Simulation summary

Task: estimate the optB88-vdW result for monoclinic HfTi3O8 (C2/m, #12) (+1.5% [100]/[010] shear strain) (remark: doubtful).
Answer: conduction-band effective mass 0.94 m_0

Task: estimate the PBE+D3(BJ) result for rhombohedral SnSi5C6 (R3, #146) (ε_biax = -0.8% in the (0001) plane).
Answer: conduction-band effective mass 0.36 m_0

Q: What does DFT (PBE) give for orthorhombic Y2ScTaO7 (Cmmm, #65)?
A: The conduction-band effective mass is 0.81 m_0.

Task: estimate the DFT (LDA) result for cubic Ba3SrTe4 (Pm-3m, #221).
Answer: conduction-band effective mass 0.29 m_0